Simulation summary

monoclinic MgWO₄, (001) face, slab thickness = 9.9 Å
functional: GGA-PBEsol
ionization potential (IP): 7.19 eV

ordered In₀.₅Ga₀.₅Bi (space group I4̄2d), (110) face, slab thickness = 4.6 Å
functional: LDA
ionization potential (IP): 4.47 eV

ZrTeS₄, 2D slab
functional: HISS
ionization potential (IP): 6.64 eV

Sc₂GeTe₄ (space group P1̄), (001) face, slab thickness = 19.2 Å
functional: HSE03+SOC
ionization potential (IP): 5.12 eV

Ga₆Te₄SeS, 2D slab
functional: r2SCAN+D4
remark: doubtful
ionization potential (IP): 5.57 eV

MgHg₂Se₃ (space group Imm2), (100) face, slab thickness = 10.8 Å
functional: r2SCAN+D3(BJ)
ionization potential (IP): 5.83 eV

CdZrF₆ (space group Fm3̄m), (001) face, slab thickness = 16.9 Å
functional: HSEsol
ionization potential (IP): 11.36 eV

In₂AsBi (space group I4̄2d), (110) face, slab thickness = 9.2 Å
functional: r²SCAN
ionization potential (IP): 4.68 eV

SrCaMgP2, (110) film, about 8 Å thick (on the ordered crystal's own axes), with Ba for the outermost Ca
functional: HSE
ionization potential (IP): 2.62 eV

MnSe₂O₅ (space group C2/c), (001) face, slab thickness = 5.1 Å
functional: HSE
ionization potential (IP): 6.36 eV

BaCuBiTe₃ (space group P2₁/m), (010) face, slab thickness = 13.2 Å
functional: HLE16
ionization potential (IP): 5.53 eV

CuNiSbS3 (space group P212121), (010) surface, 11.1 Å film
functional: HISS
ionization potential (IP): 5.98 eV

LaBiO₄, film with its surfaces parallel to the (001) planes, roughly 10 angstroms thick, using the ordered phase's crystallographic axes
functional: r²SCAN
ionization potential (IP): 5.96 eV

ordered InP₀.₂₅Sb₀.₇₅ (space group R3m), (112̄0) face, slab thickness = 6.7 Å
functional: r²SCAN
ionization potential (IP): 4.96 eV

Sr₃SSe₂ (space group Immm), (010) face, slab thickness = 6.1 Å
functional: WC
ionization potential (IP): 4.24 eV

Sr₂CuO₂Br (space group R3̄m), (112̄0) face, slab thickness = 4.0 Å
functional: PBEsol+U+D3
ionization potential (IP): 3.38 eV

BaV₂CoO₈ (space group P3̄), (101̄0) face, slab thickness = 4.5 Å
functional: GGA-PBEsol
ionization potential (IP): 6.97 eV

Ga2AsSb (space group I-42d), (110) surface, 4.2 Å film
functional: r²SCAN
ionization potential (IP): 5.24 eV

CsLiCdTe2 (space group I-4m2), (100) surface, 6.9 Å film
functional: HSE
ionization potential (IP): 4.77 eV

Si2GeSn (space group Fmm2), (010) surface, 14.5 Å film, hydrogen-capped
functional: mTASK
ionization potential (IP): 4.15 eV

SbAsTe₃ (space group Pnma), 2D slab, number of layers: 3
functional: LDA
ionization potential (IP): 4.95 eV

α-ZrI₂ (space group P2₁/m), 2D slab, number of layers: 2
functional: LDA
ionization potential (IP): 4.19 eV

Ag₂InGaSe₂Te₂ (space group C2), (100) face, slab thickness = 15.6 Å
functional: HSE
ionization potential (IP): 5.83 eV

Al₂WO₆ (space group P3̄1m), (112̄0) face, slab thickness = 7.2 Å
functional: HSE
remark: doubtful: the cell's symmetry or starting geometry may have kept it from a lower structure
ionization potential (IP): 8.25 eV

Pb₄SnS₅ (space group C2/m), (010) face, slab thickness = 8.3 Å
functional: r²SCAN
ionization potential (IP): 4.60 eV

Ag₂HfCl₆, 2D slab
functional: BEEF-vdW
ionization potential (IP): 7.22 eV

Cu₂SiS₃ (space group Fdd2), (010) face, slab thickness = 11.0 Å
functional: GGA-PBEsol
ionization potential (IP): 5.28 eV

Ca₂MgS₃ (space group Immm), (001) face, slab thickness = 11.6 Å
functional: GGA-PBEsol
ionization potential (IP): 4.33 eV

InGa₂PSb₂ (space group Cm), (010) face, slab thickness = 6.4 Å
functional: GGA-PBEsol
ionization potential (IP): 4.76 eV

SrInAlGe₂ (space group P3m1), (112̄0) face, slab thickness = 4.4 Å
functional: HSE12s
ionization potential (IP): 4.28 eV

SnGe₃S₂Se₂ (space group R3m), (112̄0) face, slab thickness = 3.9 Å
functional: LDA
ionization potential (IP): 4.94 eV

GaAlB₂P₄ (space group Cm), (010) face, slab thickness = 8.7 Å
functional: r²SCAN
ionization potential (IP): 5.61 eV